Computed values

Compound  Symmetry  Case  Method  Remark  Result
pyrochroite H2MnO2  P-3m1  sheet, 3 layers  rev-vdW-DF2  not the ground state  out-of-plane distance between the outermost atoms 13.38 angstrom; average spacing between adjacent layers 4.646 angstrom
ZnMgCl4  -  Cu substitutional on Zn in a sheet, Cu doping level: 25%  DFT (PBE)  -  out-of-plane distance between the outermost atoms 3.062 angstrom; mean distance between the dopant and its 6 nearest neighbours 2.494 angstrom; areal strain based on area per atom 0.221 %
BiSbSe2Te  -  I substitutional on Te in a sheet, I doping level: 14.3%  DFT (PBEsol)  -  out-of-plane distance between the outermost atoms 7.222 angstrom; mean distance between the dopant and its 6 nearest neighbours 3.315 angstrom; areal strain based on area per atom 1.306 %
BiSbSeTe2  -  neutral Sb monovacancy in a sheet, supercell size: 35 atoms  DFT (PBE)  -  out-of-plane distance between the outermost atoms 7.164 angstrom; avg. 1NN radial relaxation around the defect (+ outward, − inward) 0.061 angstrom; max. displacement of host atoms 0.110 angstrom
GeAsSe  -  neutral Ge monovacancy (site 1 of 2) in a sheet, supercell size: 24 atoms  DFT (PBEsol)  -  out-of-plane distance between the outermost atoms 3.618 angstrom; avg. 1NN radial relaxation around the defect (+ outward, − inward) -0.577 angstrom; max. displacement of host atoms 0.909 angstrom
Si2AsP  -  Ge substituting for As (site 2 of 3) in a sheet, 11.1% Ge  DFT (PBE)  -  out-of-plane distance between the outermost atoms 4.819 angstrom; areal strain based on area per atom -0.814 %
MoTaS2Se2  -  neutral Mo on the Se site in a sheet, supercell size: 36 atoms  DFT (PBE)  -  out-of-plane distance between the outermost atoms 3.729 angstrom; avg. 1NN radial relaxation around the defect (+ outward, − inward) 0.062 angstrom; max. displacement of host atoms 0.343 angstrom
H2CoO2  P-3m1  nanosheet, 3 ML  rev-vdW-DF2  -  out-of-plane distance between the outermost atoms 13.33 angstrom; average spacing between adjacent layers 4.623 angstrom
BiSbTe3  -  neutral Sb-on-Bi antisite in a sheet, 35-atom cell  DFT (PBE)  -  out-of-plane distance between the outermost atoms 7.496 angstrom; avg. 1NN radial relaxation around the defect (+ outward, − inward) -0.058 angstrom; max. displacement of host atoms 0.102 angstrom
Ga3P3H2  R3m  nanosheet, layer number N = 1  PBE+D3(BJ)  -  out-of-plane distance between the outermost atoms 10.12 angstrom; a 3.855 angstrom
MoW2S4Se2  -  neutral S monovacancy (site 2 of 4) in a sheet, supercell size: 27 atoms  DFT (PBEsol)  -  out-of-plane distance between the outermost atoms 3.289 angstrom; avg. 1NN radial relaxation around the defect (+ outward, − inward) -0.027 angstrom; max. displacement of host atoms 0.075 angstrom
InS  -  P substitutional on S in a sheet, P doping level: 25%  DFT (PBEsol)  -  out-of-plane distance between the outermost atoms 5.016 angstrom; mean distance between the dopant and its 3 nearest neighbours 2.469 angstrom; areal strain based on area per atom 5.987 %
Sb2Te3  -  neutral Te monovacancy (6-fold site) in a sheet, supercell size: 35 atoms  DFT (PBE)  -  out-of-plane distance between the outermost atoms 7.651 angstrom; avg. 1NN radial relaxation around the defect (+ outward, − inward) -0.077 angstrom; max. displacement of host atoms 0.264 angstrom
SnZrS2Se2  -  Cl substitutional on Se in a sheet, Cl doping level: 25%  DFT (PBE)  -  out-of-plane distance between the outermost atoms 3.358 angstrom; mean distance between the dopant and its 3 nearest neighbours 2.835 angstrom; areal strain based on area per atom 3.052 %
Bi2MnTe4  -  neutral Te monovacancy (next to 3 Bi) in a sheet, supercell size: 28 atoms  DFT (PBEsol)  -  out-of-plane distance between the outermost atoms 10.68 angstrom; avg. 1NN radial relaxation around the defect (+ outward, − inward) -0.135 angstrom; max. displacement of host atoms 0.168 angstrom
VSe2  -  As substituting for Se in a sheet, 7.14% As  DFT (PBE)  -  out-of-plane distance between the outermost atoms 3.224 angstrom; mean distance between the dopant and its 3 nearest neighbours 2.518 angstrom; areal strain based on area per atom -0.501 %
Ga3Te2Se  -  neutral Ga on the Te site (site 1 of 4) in a sheet, supercell size: 36 atoms  DFT (PBEsol)  -  out-of-plane distance between the outermost atoms 5.501 angstrom; avg. 1NN radial relaxation around the defect (+ outward, − inward) 0.041 angstrom; max. displacement of host atoms 0.301 angstrom
ReMoS4  -  Bi substitutional on Re in a sheet, biaxial strain ε_∥ = +1.6%, Bi doping level 16.7%  DFT (PBE)  -  out-of-plane distance between the outermost atoms 3.272 angstrom; mean distance between the dopant and its 6 nearest neighbours 2.752 angstrom; areal strain based on area per atom 0.000 %
MoTaSe4  -  neutral Mo monovacancy in a sheet, supercell size: 36 atoms  DFT (PBE)  -  out-of-plane distance between the outermost atoms 3.664 angstrom; avg. 1NN radial relaxation around the defect (+ outward, − inward) 0.004 angstrom; max. displacement of host atoms 0.242 angstrom
Sb2SeTe2  -  P substitutional on Se in a sheet, P doping level: 25%  DFT (PBE)  -  out-of-plane distance between the outermost atoms 7.379 angstrom; mean distance between the dopant and its 3 nearest neighbours 2.663 angstrom; areal strain based on area per atom -2.160 %
BaHCl  -  (100) thin film, about 9 Å thick, with lead in place of the outermost barium  DFT (PBEsol)  -  out-of-plane distance between the outermost atoms 6.478 angstrom; first-neighbor distance from a substitutional site to the film's host atoms 1.984 angstrom
VTeSe  -  Ta substitutional on vanadium in a sheet, Ta doping level: 8.33%  DFT-LDA  -  out-of-plane distance between the outermost atoms 3.372 angstrom; mean distance between the dopant and its 6 nearest neighbours 2.644 angstrom; areal strain based on area per atom 0.798 %
MoNbS4  -  As substitutional on S (next to 2 Mo and 1 Nb) in a sheet, As doping level: 12.5%  DFT (PBEsol)  -  out-of-plane distance between the outermost atoms 3.401 angstrom; mean distance between the dopant and its 3 nearest neighbours 2.604 angstrom; areal strain based on area per atom -0.561 %
GeS2  -  In substitutional on Ge in a sheet, In doping level: 12.5%  DFT (PBEsol)  -  out-of-plane distance between the outermost atoms 3.139 angstrom; mean distance between the dopant and its 4 nearest neighbours 2.463 angstrom; areal strain based on area per atom 0.925 %
GeSb2SeTe3  -  neutral Se on the Sb site (site 1 of 2) in a sheet, supercell size: 28 atoms  DFT (PBE)  -  out-of-plane distance between the outermost atoms 10.92 angstrom; avg. 1NN radial relaxation around the defect (+ outward, − inward) 0.093 angstrom; max. displacement of host atoms 0.182 angstrom
WSSe  -  neutral W monovacancy in a sheet, supercell size: 36 atoms  DFT (PBE)  -  out-of-plane distance between the outermost atoms 3.291 angstrom; avg. 1NN radial relaxation around the defect (+ outward, − inward) 0.033 angstrom; max. displacement of host atoms 0.116 angstrom
Sb2Se2Te  -  neutral Sb on the Se site in a sheet, supercell size: 35 atoms  DFT (PBEsol)  -  out-of-plane distance between the outermost atoms 7.544 angstrom; avg. 1NN radial relaxation around the defect (+ outward, − inward) -0.095 angstrom; max. displacement of host atoms 0.127 angstrom
Mo2W2S5Se3  -  I substitutional on Se (site 2 of 3) in a sheet, I doping level: 16.7%  r2SCAN meta-GGA  -  out-of-plane distance between the outermost atoms 3.807 angstrom; mean distance between the dopant and its 3 nearest neighbours 2.901 angstrom; areal strain based on area per atom 0.940 %
Ge2SSe  -  neutral S monovacancy in a sheet, supercell size: 36 atoms  DFT (PBEsol)  -  out-of-plane distance between the outermost atoms 2.646 angstrom; avg. 1NN radial relaxation around the defect (+ outward, − inward) -0.388 angstrom; max. displacement of host atoms 0.608 angstrom
GaS  -  neutral Ga monovacancy in a sheet, supercell size: 36 atoms  DFT (PBE)  -  out-of-plane distance between the outermost atoms 4.704 angstrom; avg. 1NN radial relaxation around the defect (+ outward, − inward) 0.117 angstrom; max. displacement of host atoms 0.797 angstrom
SrH2  -  (111) thin film, about 10 Å thick, with chlorine in place of the outermost hydrogen  DFT (PBE)  -  out-of-plane distance between the outermost atoms 9.934 angstrom; first-neighbor distance from a substitutional site to the film's host atoms 2.855 angstrom
ZrS2  -  neutral Zr monovacancy in a sheet, supercell size: 36 atoms  DFT (PBEsol)  -  out-of-plane distance between the outermost atoms 3.983 angstrom; avg. 1NN radial relaxation around the defect (+ outward, − inward) -0.295 angstrom; max. displacement of host atoms 0.784 angstrom